Calculated properties

1. Zr<sub>3</sub>MnIn<sub>6</sub> (Pm): PET-OMat-S (machine-learned potential) formation energy per atom -0.17 eV atom⁻¹
2. Sn2PtSe6 (P-31m): r2SCAN+rVV10 formation energy per atom -0.47 eV atom⁻¹
3. Mg<sub>3</sub>HfZr<sub>2</sub>Ni<sub>3</sub> (Amm2): HSE06 formation energy per atom -0.17 eV atom⁻¹
4. CaS<sub>2</sub>O<sub>6</sub> (R3): r2SCAN+D3(BJ) formation energy per atom -1.89 eV atom⁻¹
5. Sr3PbO5 (P-43m): PBEsol formation energy per atom -2.10 eV atom⁻¹
6. Sc<sub>3</sub>Pd<sub>2</sub>Ga<sub>4</sub> (P-6): MS-PBEl (remark: doubtful: it includes the strain energy of another functional's geometry) formation energy per atom -0.86 eV atom⁻¹
7. Cs<sub>5</sub>HF<sub>4</sub> (I4/m): HSE06 formation energy per atom -2.20 eV atom⁻¹
8. MoPt<sub>3</sub> (I4/mmm): HSE06 (remark: doubtful: it includes the strain energy of another functional's geometry) formation energy per atom -0.31 eV atom⁻¹
9. CaMg<sub>5</sub>La<sub>2</sub> (I4/mmm): PET-OMAD-S (machine-learned potential) formation energy per atom -0.11 eV atom⁻¹
10. Fe<sub>2</sub>Pd<sub>6</sub>Au (Fmmm): HSE06 (remark: doubtful: it includes the strain energy of another functional's geometry) formation energy per atom -0.30 eV atom⁻¹
11. PtBiSe (P213): PBEsol formation energy per atom -0.36 eV atom⁻¹
12. AlB3N2P2 (Cm), sheet, 1 layer: rSCAN (remark: doubtful: it includes the strain energy of another functional's geometry) formation energy per atom -0.36 eV atom⁻¹
13. In<sub>5</sub>P<sub>2</sub>AsSb<sub>2</sub> (Imm2): r2SCAN formation energy per atom -0.30 eV atom⁻¹
14. CuAg3Hg2Sn2Te8 (C2): WC (remark: doubtful: it includes the strain energy of another functional's geometry) formation energy per atom -0.04 eV atom⁻¹
15. SrCaIn2Al2Te4Se4 (P2): PBEsol formation energy per atom -0.90 eV atom⁻¹
16. Hf<sub>2</sub>Ni<sub>3</sub> (Cmce): r2SCAN+rVV10 formation energy per atom -0.40 eV atom⁻¹